DFT results

BPTeSe3 (R3m, #160)
functional: r²SCAN+rVV10
E_form: 0.05 eV atom⁻¹

InBi (Pnnm)
functional: r²SCAN+rVV10
bulk elastic modulus: 31 GPa